Simulation summary

When HoTe2 (Pnnm) is calculated with DFT-r2SCAN (remark: 4f moments left out), the magnetization M is 0.00 Bohr magnetons per atom. When trigonal W<sub>35</sub>C<sub>37</sub>H (P3m1) (non-spin-polarized) is calculated with DFT-r2SCAN, the V/N is 10.3 A^3/atom. We ran DFT-r2SCAN on the (001) face of orthorhombic K1 Pt2 Sn1 (Pmmn) and found that its surface energy σ is 0.27 J/m². When the (10-12) face of trigonal Bi1 O6 Rh1 Te1 (P-31c) is calculated with DFT-r2SCAN, the surface energy σ is 0.95 J/m². We ran DFT-HSE06 on tetragonal C13 O4 Si15 (I-4m2) and found that its computed E<sub>g</sub> is 2.56 eV. When the (110) surface of Cu3VTe2Se2 (Cmm2) (against: TiO2) is calculated with HSE06, as a correction to r²SCAN+rVV10, the IP (HSE06) is 4.56 eV and the EA (HSE06) is 3.35 eV. We ran DFT-r2SCAN on Tc5Si3 (I4/mcm) and found that its G is 113 GPa and its modulus of elasticity is 298 GPa. When triclinic Br2 Si1 Te7 Y8 (P-1) is calculated with r²SCAN+rVV10, the V/N is 30.3 A^3/atom. When Zr15V2W31O128 (R3) is calculated with DFT-r2SCAN, the ΔH<sub>f</sub> is -2.63 eV/atom. We ran DFT-r2SCAN on hexagonal Gd1 Ir3 Sn2 (P6mm) and found that its ΔH<sub>f</sub> is -0.49 eV/atom. We ran r²SCAN+rVV10 on the (10-11) face of NiAs-type RhTe and found that its surface energy σ is 0.65 J/m². We ran DFT-r2SCAN on tetragonal Ga1 Sb1 Ti1 (P4/nmm) and found that its density is 6.88 g/cm³, its atomization energy per atom is 3.70 eV/atom and its DOS(E<sub>F</sub>) is 0.71 per eV per atom. We ran DFT-r2SCAN on Sr8CuCoFe6O24 (Pm-3m) and found that its ΔH<sub>f</sub> is -2.16 eV/atom. We ran DFT-r2SCAN on Sc2C (Fd-3m) and found that its magnetization M is 0.00 Bohr magnetons per atom. We ran DFT-r2SCAN on tetragonal F7 K3 Si1 (P4/mbm) and found that its compression modulus is 36 GPa. We ran DFT-r2SCAN on CuSbS (Pnma) and found that its ΔH<sub>f</sub> is -0.20 eV/atom. We ran DFT-HSE06 on tetragonal Be8 S5 Se3 (P-4) and found that its magnetization M is 0.00 Bohr magnetons per atom. When rhombohedral C6 K2 Ni2 O15 (R-3c) is calculated with r²SCAN+U, the density is 2.81 g/cm³ and the energy above the convex hull of competing phases is 80 meV atom⁻¹. When orthorhombic Co1 Ge1 Ir1 (Pnma) is calculated with DFT-r2SCAN (remark: the magnetic order is undecided), the magnetization M is 0.51 Bohr magnetons per atom. When orthorhombic Ca15 O16 Os1 (Cmmm) is calculated with DFT-r2SCAN, the G is 80 GPa and the modulus of elasticity is 197 GPa. We ran DFT-r2SCAN on Si2B2O7 (P21/c) and found that its G is 207 GPa and its modulus of elasticity is 496 GPa. When trigonal Ca1 Hf1 Lu1 N3 (P3<sub>1</sub>12) is calculated with DFT-r2SCAN, the ΔH<sub>f</sub> is -1.85 eV/atom. When orthorhombic Al1 Na5 O4 (Pmmn) is calculated with G₀W₀@r²SCAN, the computed smallest direct gap from G0W0 with spin-orbit coupling is 5.49 eV and the computed energy difference between the lowest direct and fundamental quasiparticle gaps (G₀W₀ including spin–orbit coupling) is 0.00 eV. When the (0001) face of hexagonal Er1 Nb4 Se8 (P6<sub>3</sub>/mmc) (slab: large) is calculated with DFT-r2SCAN, the energy of adsorption of OH (r²SCAN meta-GGA) is -2.39 eV.